DFT results

cubic AlRh in Pm-3m, #221, unsupported (110) film with a thickness of 0.63 nm, made, 3 atomic layers thick, top surface covered by an ordered nitrogen overlayer at 8 atoms nm⁻² by PBEsol on rescaled r²SCAN geometries (remark: this method missed its lab check on elements' work functions) → (Φ<sub>top</sub> + Φ<sub>bottom</sub>)/2 5.44 eV
TiSi2 in Fddd, free-standing 0.64 nm thick (001) film, with a the shortest axis and c the longest, 3 atomic layers, with 5.1 Cl atoms/nm² adsorbed in an ordered layer on the top face by DFT (r2SCAN) (remark: this method missed its lab check on elements' work functions) → (Φ<sub>top</sub> + Φ<sub>bottom</sub>)/2 4.78 eV
an adlayer of CH3 on Co/Si-terminated CoSi2(110), 1.21 nm² cell by rev-vdW-DF2 → Φ(θ = 0.8 nm⁻²) 4.93 eV, average net Bader charge on each adsorbate at 0.8 nm^-2 -0.62 e, Φ(θ = 3.3 nm⁻²) 4.17 eV, average net Bader charge on each adsorbate at 3.3 nm^-2 -0.64 e, Φ(θ = 4.9 nm⁻²) 3.82 eV, average net Bader charge on each adsorbate at 4.9 nm^-2 -0.65 e
orthorhombic NiSi in Pnma, #62, isolated [010] nanowire with a diameter of 1.28 nm, made, Ni<sub>18</sub>Si<sub>18</sub> per period, 36 atoms in total by RPBE on rescaled r²SCAN geometries (remark: this method missed its lab check on elements' work functions) → work function 4.46 eV
H adsorbed on clean Cu(100), coverage 15.8 nm⁻², 1.01 nm² slab cell by r²SCAN+rVV10 (remark: a rebuilt layer, which a real surface needn't reach; this method missed its lab check on level shifts) → work function 4.77 eV, work function shift with respect to the unmodified surface 0.18 eV
Br adsorbed on clean Mo(110), coverage 14.3 nm⁻², 0.84 nm² slab cell by rev-vdW-DF2//r²SCAN+rVV10 (remark: a rebuilt layer, which a real surface needn't reach; r2SCAN+rVV10 missed its lab check on level shifts) → work function 5.68 eV, work function shift with respect to the unmodified surface 0.90 eV
pseudomorphic Mo overlayer on clean TaC(100), 3 atomic layers thick by r²SCAN+rVV10 → work function 3.88 eV, nearest-neighbour distance between first-layer atoms and substrate C atoms 2.08 Å, Bader partial charge per atom in the first layer 0.17 e, unsigned Hirshfeld spin moment per atom in the outermost layer 1.11 Bohr magnetons, ε<sub>d</sub> − E<sub>F</sub> (top layer) -0.15 eV
cubic CoSi in P2<sub>1</sub>3, #198, isolated [100] nanowire with a diameter of 1.21 nm, made, Co<sub>24</sub>Si<sub>24</sub> per period, 48 atoms in total by DFT (r2SCAN) (remark: this method missed its lab check on elements' work functions; magnetic here, unlike the bulk, perhaps spuriously) → work function 4.65 eV
hexagonal TaN in P-6m2, #187, isolated [0001] nanowire with a diameter of 0.87 nm, made, Ta<sub>8</sub>N<sub>8</sub> per period, 16 atoms in total by RPBE on rescaled r²SCAN geometries (remark: this method missed its lab check on elements' work functions) → work function 4.17 eV
adlayer of CN on Al-terminated γ-TiAl(110), slab cell with a surface area of 1.37 nm² by rev-vdW-DF2 (remark: the surface itself rearranges; lies above a mixture of thinner and denser layers in rev-vdW-DF2; may be far too high, as forms that rebuild the surface were set aside) → Φ(θ = 11.7 nm⁻²) 5.16 eV, average net Bader charge on each adsorbate at 11.7 nm^-2 -2.26 e
pseudomorphic Hf overlayer on clean MgO(100), 2 atomic layers thick by r²SCAN+rVV10 → work function 4.21 eV, nearest-neighbour distance between first-layer atoms and substrate O atoms 2.43 Å, unsigned Hirshfeld spin moment per atom in the outermost layer 0.55 Bohr magnetons, ε<sub>d</sub> − E<sub>F</sub> (top layer) 1.60 eV
coherent epitaxial Ir film on Mg(0001), 3 atomic layers thick by r²SCAN+rVV10 → work function 5.05 eV, nearest-neighbour distance between first-layer atoms and substrate Mg atoms 2.70 Å, unsigned Hirshfeld spin moment per atom in the outermost layer 1.16 Bohr magnetons, ε<sub>d</sub> − E<sub>F</sub> (top layer) -1.77 eV
pseudomorphic Ag on Al(111), 2 monolayers by r²SCAN+rVV10 → work function 4.65 eV, nearest-neighbour distance between first-layer atoms and substrate Al atoms 2.77 Å, unsigned Hirshfeld spin moment per atom in the outermost layer 0.00 Bohr magnetons, ε<sub>d</sub> − E<sub>F</sub> (top layer) -4.47 eV
one Rh atom on free-standing pristine graphene, at 6% biaxial tension, adsorption geometry, 72-atom sheet under periodic boundary conditions by r²SCAN+rVV10 → work function on the adatom side of the sheet 4.36 eV
coherent epitaxial Al film on Pd(110), 2 atomic layers thick by r²SCAN+rVV10 (remark: the program warned about an electronic state; the slab's magnetism may be an artefact) → work function 4.44 eV, nearest-neighbour distance between first-layer atoms and substrate Pd atoms 2.51 Å, Bader partial charge per atom in the first layer 1.49 e, unsigned Hirshfeld spin moment per atom in the outermost layer 0.01 Bohr magnetons
coherent epitaxial Ir film on V(100), 2 atomic layers thick by r²SCAN+rVV10 (remark: the slab's magnetism may be an artefact) → work function 5.37 eV, shortest adlayer–V(substrate) interatomic distance, first adlayer 2.56 Å, Bader partial charge per atom in the first layer -0.71 e, unsigned Hirshfeld spin moment per atom in the outermost layer 1.08 Bohr magnetons, ε<sub>d</sub> − E<sub>F</sub> (top layer) -1.81 eV